PET-OMAD-S (machine-learned potential) gives a Sb atom occupying a Sn lattice site (SbSn) in ordered Sn0.125Ge0.75Si0.125 (P3m1, no. 156) (1 of 4 replaced) a ΔE_sub of 0.29 eV.